MgZnO₂:Sb (space group Pmc2₁) with Sb substituting 12.5% of Zn, [Sb_Zn] = 2.6×10²¹ cm⁻³, long-range-ordered alloy, q = 0 dopant with periodic images, r2SCAN lattice of the undoped host, site point group m, no SOC by HSE06 on r2SCAN geometries (remark: not checked against measurements; the host is distorted throughout the cell; another form is close in energy, and other methods may prefer it) → mean energy of the minority-spin Sb p level in the conduction band (above the valence band edge) 5.83 eV, bottom of the minority-spin Sb p level in the conduction band (above the valence band edge) 4.85 eV, top of the minority-spin Sb p level in the conduction band (above the valence band edge) 6.84 eV, filling of the minority-spin Sb p level in the conduction band 0.0 %, share on Sb of the minority-spin Sb p level in the conduction band 43 %